| Compound | Case | Theory | Remark | log₁₀ δD (surface mass transport, cm³/s, 100 °C, along [010], stoichiometric) | log₁₀ δD (surface mass transport, cm³/s, 300 °C, along [010], stoichiometric) | log₁₀ δD (surface mass transport, cm³/s, 400 °C, along [010], stoichiometric) |
|---|---|---|---|---|---|---|
| Si surface vacancy on C11b MoSi2(103) with Mo/Si termination | bulk-terminated surface | r2SCAN + transition-state theory with r2SCAN vibrations | this method missed its lab check on pure metals' adatoms; may include the magnetism of the slab's underside; uses lower magnetic states in which it wasn't relaxed; this ideal face wouldn't be stable in equilibrium; may not be converged with the cell's size | -41.0 | -30.3 | -27.3 |